First-principles data

At the ωB97M-V//ωB97X-D3(BJ) level, gas-phase negative ion formation via e⁻ + SnFCl → SnCl + F⁻ (remark: not checked against measurements) shows a thermochemical threshold at 0 K of 1.74 eV.

According to r2SCAN meta-GGA, cubic Ta (#229) (shear plane (123), shear direction [11$\bar{1}$], remaining stresses zero) has a shortest Ta–Ta bond length at peak stress among bonds present in the unstrained crystal of 2.83 Å and a largest separation of initially neighboring tantalum atoms at the highest stress reached of 3.42 Å.